* TiNiAl2 in P3m1: SevenNet-l3i5 (machine-learned potential) lowest Γ-point phonon frequency excluding acoustic modes (imaginary reported as negative) 116.7 cm-1
* GdNb2Pd8Cu in I4/mmm: PBE+U highest spin magnetic moment among all atomic sites 6.910 μ_B
* CsCl-type RhMg in Pm-3m: vdW-DF-C09 average Fermi velocity 6.044 10⁵ m/s
* Nb2CN in P-3m1: PET-OMat-S (machine-learned potential) (remark: without LO-TO splitting) maximum zone-center phonon frequency (no LO-TO splitting) 690 cm-1